First-principles data

Q: What does r2SCAN meta-GGA give for an In atom (with a share of the trapped electrons; neighbours O at 2.10, 2.21, 2.34 and 2.41 Å; nearest metal In at 2.98 Å; 2.09 Å from the defect) at an O vacancy holding one H (charge -1; as H on metal; the missing O was bonded to 2 Ga and 1 Zn; nearest metals In at 2.0 Å, In at 2.1 Å, In at 2.4 Å, Ga at 2.8 Å and Ga at 3.5 Å) in non-crystalline InGaZnO4 (remark: not checked against measurements; a learned potential made the glass; it may ionize in a larger cell; metals trap two of the electrons, and in HSE06 such forms are almost never as stable as charge +1; without the cell's charged background, about 0.2 eV higher per unit of positive charge; with the core hole its sign may differ)?
A: The initial-state indium 1s core-electron binding energy minus its mean value in the film without defects is -0.09 eV and the In 1s BE shift (initial state only, same atom, defective minus pristine) is -0.17 eV.